Computed values

rubidium tetraperoxoniobate (I-42m, No. 121); DFT (r2SCAN); electronic permittivity: 2.67; ionic permittivity: 5.48; refractive index: 1.63; birefringence: 0.001; reflectance below the gap: 0.058; electronic polarisability: 17.1 Å³ per formula unit
orthorhombic CaHfO3 (Pnma), holes; r2SCAN + SOC; highest power factor over relaxation time (300 K): 11 ×10¹⁰ W/(m K² s); highest power factor over relaxation time (600 K): 22 ×10¹⁰ W/(m K² s); highest power factor over relaxation time (900 K): 27 ×10¹⁰ W/(m K² s)
MgHg$_{2}$CdSe$_{4}$ (I-42m, No. 121); r2SCAN + SOC (remark: The undoped crystal's own electrons and holes change the coefficient by 10 μV/K or more up to 10¹⁸ per cm³ at 600 K and up to 10¹⁹ at 900 K, and the second set's often at heavier doping and lower temperature too. Those values, of which some even have their sign reversed, hang on the gap, and on giving electrons and holes the same relaxation time. r2SCAN usually makes a gap too narrow. HSE06 gives these bands a gap of 1.03 eV); undoped conductivity over relaxation time (600 K): 0.013 ×10¹⁸ per Ω m s; undoped conductivity over relaxation time (900 K): 0.16 ×10¹⁸ per Ω m s
Zr$_{2}$Ir (I4/mcm, No. 140); PBEsol + SOC; resistivity at 300 K: 180 μΩ cm